Simulation summary

In2NbSbO8 (Cm) was studied in optB88-vdW (remark: doubtful), where its harmonic mean of the directional hole effective masses equals 5.992 m₀.

Within PET-OMat-S (machine-learned potential), Ag5AuSn2 (Amm2) (remark: without LO-TO splitting) is found to have a highest optical phonon frequency at Γ of 140 cm-1.

wurtzite aluminium phosphide was studied in SevenNet-0 (machine-learned potential), where its elastic constant C44 equals 28.41 GPa.

BiIn7Au4 (No. 38) (under biaxial strain of +1.6% in the (100) plane) was studied in RPBE (remark: doubtful), where its strain energy Es equals 3.125 meV/atom.

Within DFT (PBE), Co10NiCu (P3m1) (+0.8% biaxial strain in the (0001) plane) (remark: doubtful) is found to have a magnetic moment per atom of 1.45 μ_B/atom.

Within r²SCAN+rVV10, Mo3WSeTe7 (No. 156) (under biaxial strain of -1.5% in the (0001) plane) is found to have a strain energy Es of 5.940 meV/atom and an average in-plane stress (tensile positive) of -2.597 GPa.

Within PBE+U, Al2Co6Eu3 (No. 229) is found to have an a of 9.086 Å.

Ga2PbTe4 (No. 119) (pressurized to 3 GPa) was studied in DFT (PBE), where its density of states within about 0.2 eV of the Fermi energy equals 0.513 states/eV per atom.

Ti3VO8 (C222) was studied in DFT (PBEsol), where its largest atomic spin magnetic moment equals 0.841 μB.

Within PET-OMat-S (machine-learned potential), NiCd2H4 (No. 65) is found to have a lowest Γ-point phonon frequency excluding acoustic modes (imaginary reported as negative) of -507.6 cm-1.

SnGeSb4Te8 (No. 166) (uniaxial strain ∥ [11-20]: -0.8%) was studied in DFT-LDA, where its calculated electronic band gap equals 0.18 eV.

Within RPBE, ordered In0.5Sc0.5N (No. 156) (pressurized to 12 GPa) is found to have a calculated smallest direct gap of 0.854 eV.